SiHCl₃* → SiCl₃* + H* on Rh(211) by harmonic transition-state theory on RPBE//rev-vdW-DF2 (remark: it probably has a faster way to split; further bonds break past the saddle) -> lg(k_rev/s⁻¹) at 300 °C, site-normalised, unit coverages -0.4, log10 of the fraction of gas-phase collisions with the surface that lead to reaction at 300 °C -6.7
Ru(PF₃)₂* fragmentation step giving Ru(PF₃)* + PF₃* on an Ru(0001) slab by harmonic transition-state theory on optB88-vdW//rev-vdW-DF2 (remark: the same calculation in rev-vdW-DF2 missed its lab check on barriers; a bond is so stretched that an adsorbate may be little more than its pieces; a ligand is bound by another atom than usual; an earlier saddle may be higher) -> lg(k_rev/s⁻¹) at 300 °C, site-normalised, unit coverages 4.5
SiH₂I₂* → SiHI₂* + H* on Si-terminated HfSi(210) (b < c < a) by harmonic transition-state theory on optB88-vdW//rev-vdW-DF2 (remark: the same calculation in rev-vdW-DF2 missed its lab check on barriers; an adsorbate has partly split; it probably has a faster way to split) -> lg(k_rev/s⁻¹) at 300 °C, site-normalised, unit coverages 6.5
Ni/Si-terminated NiSi(111): SiCl₃OC(CH₃)(CHC(CH₃)(O))* -> acac* + SiCl₃*, acac: acetylacetonate by harmonic transition-state theory on RPBE//rev-vdW-DF2 (remark: only an estimate, as no saddle converged) -> lg(k_rev/s⁻¹) at 300 °C, site-normalised, unit coverages -6.9, log10 of the fraction of gas-phase collisions with the surface that lead to reaction at 300 °C -15.8
the reaction cyclo[CH(SiH2)CHCHCHCH]* → (Cp)* + SiH2* on Si-terminated C54-TiSi2(111) by harmonic transition-state theory on r2SCAN+rVV10//rev-vdW-DF2 (remark: the same calculation in rev-vdW-DF2 missed its lab check on barriers; the surface itself rearranges) -> lg(k_rev/s⁻¹) at 300 °C, site-normalised, unit coverages 6.0
the reaction Mo(CH3C(CH2)(CH3)N)* → Mo* + CH3C(CH2)(CH3)N* on Si-terminated tetragonal MoSi2(112) by harmonic transition-state theory on optB88-vdW//rev-vdW-DF2 (remark: the same calculation in rev-vdW-DF2 missed its lab check on barriers; the surface itself rearranges; no saddle, and the path may rise further) -> lg(k_rev/s⁻¹) at 300 °C, site-normalised, unit coverages 4.9
Mo(C₆H₆)(CO)* fragmentation step giving Mo(C₆H₆)* + CO* on an Mo(110) slab by harmonic transition-state theory on RPBE//rev-vdW-DF2 (remark: an earlier saddle may be higher) -> lg(k_rev/s⁻¹) at 300 °C, site-normalised, unit coverages 12.1
SiCl₃N(C(CH₃)(NCH₃))(CH₃)* → SiCl₂N(C(CH₃)(NCH₃))(CH₃)* + Cl* on the Ni-terminated δ-Ni₂Si(100) surface (b < a < c) by harmonic transition-state theory on RPBE//rev-vdW-DF2 (remark: DFT didn't follow the whole path) -> lg(k_rev/s⁻¹) at 300 °C, site-normalised, unit coverages -5.8, log10 of the fraction of gas-phase collisions with the surface that lead to reaction at 300 °C -16.3